First-principles data

[WC] tetragonal Br6Cs2GePb in I4/m (remark: doubtful: it includes the strain energy of another functional's geometry): energy of mixing from CsPbBr3 and CsGeBr3 in the I4/mcm structure = 5.938 meV/atom